We ran r2SCAN+rVV10 on hydroxylated rutile SnO2(110), with 4.7 terminal OH and 4.7 bridging OH per nm², after adsorbing 1.6 HF per nm² (1.29 nm² cell) (remark: from a provisional projection; sensitive to the slab's thickness) and found that its ICOHP_avg,before of retained Sn–O back bonds for surface Sn that ends up bonded to 1 added F is -4.54 eV and its bond-averaged ICOHP for intact back bonds from surface Sn with 1 added F to neighboring O, after modification is -4.66 eV.

We ran transition-state theory on r2SCAN+rVV10 on the reaction Mo(cht)(CO)3 → Mo(cht)(CO)2* + CO (Mo(cht)(CO)3 = tricarbonyl(cycloheptatriene)molybdenum) on OH/NH-covered β-Si₃N₄(0001), with 6.0 OH nm⁻² and 6.0 NH nm⁻² (1.50 nm² cell, gas at 10 Pa) (remark: this method missed its lab check on sticking probabilities; a higher saddle may lie on the way; the slab has a lower form) and found that its Arrhenius activation energy E_a with the adsorbed state as initial state, T = 250 °C is 1.45 eV, its log10 of the prefactor of the reaction from the adsorbed state in s⁻¹ at 250 °C is 12.6, its log10 of the forward rate constant from the adsorbed state (s⁻¹) at 250 °C is -1.4, its log10 of the back-reaction rate constant in s⁻¹ at 250 °C is 8.6 and its log10 of the reactive sticking probability at 250 °C is -12.6.